low-cristobalite SiO2(101) (single-silanol coverage: 4.9 nm⁻²), band of the Si-O stretch of O bonded to B and Si (mixed with the bend of OH bonded to Si; motion of the slab's own bonds; one mode per cell) at the reacting site after the step O-H* + BCl3 → O-BCl2* + HCl, 1.6 nm² supercell by GGA-PBEsol (remark: such values missed their lab check in r2SCAN+rVV10; the product may have lower forms) => harmonic frequency 879 cm-1